| crystal | space group | functional | bare Drude plasma energy [eV] | smallest principal value of unscreened ħω_p [eV] | first (lowest) plasmon energy [eV] | solar absorptance α_s (opaque) [%] | VLT (10 nm film) [%] | width of the hyperbolic frequency range [eV] |
|---|---|---|---|---|---|---|---|---|
| Zr3NbZn2 | P4/mmm | r2SCAN meta-GGA | 4.34 | 2.72 | 16.49 | 41 | 23 | 0.00 |